Task: estimate the r2SCAN result for ordered NaIn0.5Al0.5S2 (I-4).
Answer: hole effective mass mh* harmonically averaged over directions 0.811 m₀, arithmetic mean of the Voigt and Reuss shear moduli 12.05 GPa, isotropic Young's modulus in the Voigt–Reuss–Hill (VRH) scheme 32.41 GPa, elastic modulus C11 72.35 GPa and elastic modulus C12 28.78 GPa